Computed values

Task: estimate the LDA result for Ti2W5Fe6 (R-3m, No. 166).
Answer: density 13.58 g/cm³, energy above competing phases 42 meV/atom and states at Fermi level 1.05 per eV per atom